Computed values

O vacancy close to the Si(001)/Si$_4$O$_5$N$_2$ interface (4.7 Å into the amorphous Si4O5N2 from interface 1, total charge 0, reaction: among the atoms of Si-Si + a free H atom, a step that forms Si-H) was studied in RPBE (remark: one path at one site in one model; not checked against measurements), where its energy of the final state relative to the neutral site alone and a free H atom equals -2.50 eV.